Task: estimate the r2SCAN+rVV10 result for tetragonal (P42/nmc) Hf0.5Zr0.5O2 (stress-free, one quasi-random Hf16Zr16O64 cell).
Answer: mean Bader charge of Hf 2.74 e, mean Bader charge of Zr 2.70 e and mean Bader charge of O -1.36 e

Q: What does r2SCAN+rVV10 give for the polar o-phase of HfO2 (Pca2₁) (ε_xx = ε_yy = -3% referred to the polar phase's (111) plane, this phase's own lowest-energy orientation)?
A: The mean Bader charge of Hf is 2.72 e and the mean Bader charge of O is -1.36 e.

Task: estimate the r2SCAN+rVV10 result for polar orthorhombic (Pca21) HfO2 with N on 3.12% of the anion sites and compensating vacancies on 1.56% of the O sites ((111)-oriented film, -2% biaxial strain, Hf32O61N2 supercell).
Answer: mean Bader charge of Hf 2.71 e, mean Bader charge of O -1.36 e and mean Bader charge of N -1.73 e

Task: estimate the r2SCAN+rVV10 result for t-Hf0.5Zr0.5O2 (space group P42/nmc) with uncompensated vacancies on 6.25% of the O sublattice (stress-free, Hf16Zr16O60 SQS supercell, one configuration).
Answer: mean Bader charge of Hf 2.73 e, mean Bader charge of Zr 2.41 e and mean Bader charge of O -1.37 e

Task: estimate the r2SCAN+rVV10 result for N-substituted m-phase Hf0.5Zr0.5O2 (P21/c) with an anion-site N fraction of 3.12% and a compensating O-vacancy fraction of 1.56% (epitaxial constraint: polar phase (001), biaxial strain +2%, orientation of lowest energy for this phase, 1 SQS, Hf16Zr16O61N2).
Answer: mean Bader charge of Hf 2.70 e, mean Bader charge of Zr 2.67 e, mean Bader charge of O -1.35 e and mean Bader charge of N -1.74 e

Q: What does r2SCAN+rVV10 give for nitrogen-doped t-HfO2 (P42/nmc), anion-site dopant fraction 9.38%, compensating oxygen-vacancy fraction 4.69% of O sites (Hf32O55N6 supercell, zero stress)?
A: The mean Bader charge of Hf is 2.70 e, the mean Bader charge of N is -1.81 e and the mean Bader charge of O is -1.37 e.

Q: What does r2SCAN+rVV10 give for HfO2 in the polar orthorhombic phase (space group Pca2_1, No. 29) with uncompensated V_O on 3.12% of O sites (epitaxially matched to polar-phase (111) at -2% in-plane biaxial strain, oriented to minimize its own energy, Hf32O62 cell) (remark: some Bader basins have no nucleus)?
A: The mean Bader charge of Hf is 2.65 e and the mean Bader charge of O is -1.36 e.

Task: estimate the r2SCAN+rVV10 result for monoclinic (P21/c) Hf0.5Zr0.5O2 with S on 6.25% of the anion sites (stress-free, Hf16Zr16O60S4 SQS supercell, one configuration).
Answer: mean Bader charge of Hf 2.70 e, mean Bader charge of Zr 2.64 e, mean Bader charge of O -1.35 e and mean Bader charge of S -1.15 e

Q: What does r2SCAN+rVV10 give for monoclinic (P21/c) Hf0.75Zr0.25O2 with uncompensated vacancies on 3.12% of the O sites (stress-free, one quasi-random Hf24Zr8O62 cell)?
A: The mean Bader charge of Hf is 2.71 e, the mean Bader charge of Zr is 2.39 e and the mean Bader charge of O is -1.36 e.

Task: estimate the r2SCAN+rVV10 result for polar orthorhombic (Pca21) Hf0.5Zr0.5O2 with N on 6.25% of the anion sites and compensating vacancies on 3.12% of the O sites (stress-free, one quasi-random Hf16Zr16O58N4 cell).
Answer: mean Bader charge of Hf 2.70 e, mean Bader charge of Zr 2.66 e, mean Bader charge of N -1.77 e and mean Bader charge of O -1.36 e

Task: estimate the r2SCAN+rVV10 result for t-Hf0.5Zr0.5O2 (space group P42/nmc) with uncompensated vacancies on 1.56% of the O sublattice (epitaxial constraint: polar phase (111), biaxial strain 0%, orientation of lowest energy for this phase, 1 SQS, Hf16Zr16O63).
Answer: mean Bader charge of Hf 2.74 e, mean Bader charge of Zr 2.62 e and mean Bader charge of O -1.36 e

Task: estimate the r²SCAN result for cubic HfC (hafnium carbide) (Fm-3m, no. 225).
Answer: mean Bader charge of Hf 2.07 e and mean Bader charge of C -2.07 e

Task: estimate the r2SCAN+rVV10 result for polar orthorhombic (Pca21) Hf0.5Zr0.5O2 with N on 1.56% of the anion sites and F on 1.56% of the anion sites (stress-free, Hf16Zr16O62NF SQS supercell, one configuration).
Answer: mean Bader charge of Hf 2.73 e, mean Bader charge of Zr 2.69 e, mean Bader charge of O -1.36 e, mean Bader charge of N -1.69 e and mean Bader charge of F -0.82 e

Q: What does r2SCAN+rVV10 give for Hf0.5Zr0.5O2 in the polar orthorhombic phase (space group Pca2_1, No. 29) with uncompensated V_O on 3.12% of O sites ((001) film, +2% epitaxial strain, one Hf16Zr16O62 SQS supercell)?
A: The mean Bader charge of Hf is 2.72 e, the mean Bader charge of Zr is 2.56 e and the mean Bader charge of O is -1.36 e.

Q: What does r2SCAN+rVV10 give for polar orthorhombic (Pca21) HfO2 with Se on 6.25% of the anion sites (stress-free, Hf32O60Se4 cell)?
A: The mean Bader charge of Hf is 2.68 e, the mean Bader charge of O is -1.36 e and the mean Bader charge of Se is -1.06 e.

Task: estimate the r2SCAN+rVV10 result for antipolar orthorhombic (Pbca) Hf0.5Zr0.5O2 with S on 3.12% of the anion sites (stress-free, Hf16Zr16O62S2 SQS supercell, one configuration).
Answer: mean Bader charge of Hf 2.71 e, mean Bader charge of Zr 2.67 e, mean Bader charge of O -1.35 e and mean Bader charge of S -1.15 e

Q: What does r2SCAN+rVV10 give for the monoclinic P21/c phase of Hf0.5Zr0.5O2 with 1.56% uncompensated vacancies on the O sublattice (stress-free, Hf16Zr16O63 SQS supercell, one configuration)?
A: The mean Bader charge of Hf is 2.72 e, the mean Bader charge of Zr is 2.60 e and the mean Bader charge of O is -1.35 e.